Calculated properties

According to r2SCAN+rVV10, the reaction Ru(dmbd)(CO)3 → Ru(dmbd)(CO)2* + CO* (Ru(dmbd)(CO)3 = tricarbonyl(2,3-dimethylbutadiene)ruthenium) at a full inhibitor layer of aniline (bound by aniline → C6H6N* + ½ H2; 1.9 per nm²), less one molecule per cell, on bare Ru(0001) surface (1.57 nm² supercell) (remark: not checked against measurements) has a ΔE_rxn (separated reactants → adsorbed products) of -4.82 eV. At the RPBE//r2SCAN+rVV10 level, the reaction CF3C2H4SH → C3H4F3S* + H* (by S-H scission) on bare Mo(110) surface (1.12 nm² supercell) (remark: not checked against measurements) shows a ΔE_rxn (separated reactants → adsorbed products) of -2.35 eV.